DFT results

formula, symmetry, system, theory, remark, result, experiment
BaCdSb2, I4/mmm, "(101) surface, ending in half a plane of Sb over Sb and Cd", r2SCAN+rVV10, -, E_vac − EF 3.97 eV, -
tetragonal TaNi3(112) surface, -, terminated by TaNi3 over TaNi3, r2SCAN, -, E_vac − EF 4.93 eV, -
Mg6SeS5, C2/m, "N at the S position (N_S), site 4g at 0 0.33 0", r2SCAN with HSE06 band edges, -, emission FWHM at room temperature for electron capture in charge state 0 0.55 eV, -
Ta2RhS6(20-1) surface, C2/m, terminated by S over 2 S, r2SCAN+rVV10, -, E_vac − EF 6.15 eV, -
CaAg2(CO3)2(01-18) surface, R-3, "terminated by O over AgO, from the bulk band edges", HSE06, -, conduction band minimum below the vacuum level 3.40 eV, -
Sr2SnO4(001) surface, P4_2/ncm, "terminated by 2 O over 2 Sr, from the bulk band edges", HSE06, -, conduction band minimum below the vacuum level 0.75 eV, -
CsKZrS3, C2/c, Cr on Zr's site, r2SCAN+rVV10 with HSE06 band edges, further charges may be stable, number of unpaired electrons per defect of charge +2 2; number of unpaired electrons per defect of charge 0 2; number of unpaired electrons per defect of charge -1 3; number of unpaired electrons per defect of charge -2 4, -
PdF2, Pa-3, "(111) surface, ending in 3 F over F, from the bulk band edges", HSE06, -, conduction band minimum below the vacuum level 4.69 eV, -
Ca3Ga2P4, C2/c, -, r2SCAN, -, energy above hull (E_hull) 0.0 meV/atom; E_coh 3.88 eV per atom; density ρ 3.18 g/cm³, "density = 3.174 g/cm³ (monoclinic, single crystal, 200 K, X-ray density)"
CuInGeSe4, I-4, "In antisite on the Ge site (In_Ge), in the growth that favours it most", r2SCAN+rVV10 with HSE06 band edges, -, defect formation energy at the valence band maximum (q = 0) 0.98 eV; defect formation energy at the valence band maximum (q = -1) 1.06 eV, -
monoclinic Ga2O3, -, S–vacancy defect pair (S_O–Va_Ga), r2SCAN, S_O–v_Ga can rearrange into a lower defect; v_Ga can rearrange into a lower defect, "association energy ((S_O–Va_Ga)[0] from S_O[0] + Va_Ga[0], positive = bound) 4.17 eV; association energy ((S_O–Va_Ga)[−1] from S_O[0] + Va_Ga[−1], positive = bound) 2.45 eV; association energy ((S_O–Va_Ga)[−3] from S_O[0] + Va_Ga[−3], positive = bound) 0.69 eV", -
BaRh2In5(011) surface, Immm, terminated by a half-occupied layer of Ba over In, r2SCAN, -, surface energy σ 0.88 J/m2, -
K2NiF4-type Sr2MnO4(001) surface, -, "terminated by O over Sr, from the bulk band edges", HSE06, -, valence band maximum below the vacuum level 4.61 eV, -
NaPO3, P-1, "Cu interstitial defect (Cu_i), in the growth that favours it most", r2SCAN with HSE06 band edges, -, E_form (EF at midgap) 1.88 eV, -
La2MgVO6(11-20) surface, R-3, "terminated by O over O and O, from the bulk band edges", HSE06, -, valence band maximum below the vacuum level 6.07 eV, -
ZnGaAlO4, Imma, "N at the O position (N_O), site 8i at 0.23 0.25 0.02, in the growth that favours it most", r2SCAN with HSE06 band edges, -, E_form (EF at midgap) 2.58 eV, -
Mo4CrSi3(101) surface, I4/mcm, terminated by Mo over Si, r2SCAN, -, directionally averaged tensile surface stress 1.4 N/m, -
bixbyite In2O3, Ia-3, Mg on In's site next to Zn on In's site, HSE06, the host may rearrange around Mg_In–Zn_In(+1), E(+1/0) - E_VBM 0.60 eV; E_CBM - E(+1/0) 2.01 eV, -
CaAl2O4, P2_1/m, "N at the O position (N_O), site 2e at 0.14 0.25 0.07", r2SCAN with HSE06 band edges, further charges may be stable, number of unpaired electrons per defect of charge +3 0.00; number of unpaired electrons per defect of charge +1 2; number of unpaired electrons per defect of charge 0 1; number of unpaired electrons per defect of charge -1 0.00, -
HoCuSb2, P4/nmm, "neutral vacant Sb site (Va_Sb), site 2b at 0.75 0.25 0.5, Sb-rich", r2SCAN, -, defect formation energy (no ionic relaxation) 0.91 eV; net magnetic moment change without the 4f contribution 0.0 μ_B, -
ScSnO2(0001) surface, R-3m, terminated by a half-occupied layer of Sn over O, r2SCAN, -, surface energy σ 0.77 J/m2, -
ZnAs2, P2_1/c, "Zn diffusion via vacancies, path: the easiest that leads in all three directions", r2SCAN on a learned potential's paths, -, migration barrier Em for 3D percolation 1.96 eV, -
GaAs, F-43m, "Cu migration by the interstitial mechanism, zinc-blende, charge +1", HSE06, -, migration barrier for 3D percolation 0.21 eV, -
CrB4(001) surface, Immm, terminated by 2 B over Cr, r2SCAN, -, surface energy σ 4.37 J/m2, -